Computed values

* decomposition of N2H4* into NH2NH* and H* over Rh(111) with MeCp preadsorbed at 1.9 × 10¹⁴ cm⁻², 1.57 nm² cell: rev-vdW-DF2 (remark: this method missed its lab check on clean surfaces' barriers; the clean surface's cell may differ in width) energy of the transition state less that on the clean surface, both relative to the gas 0.30 eV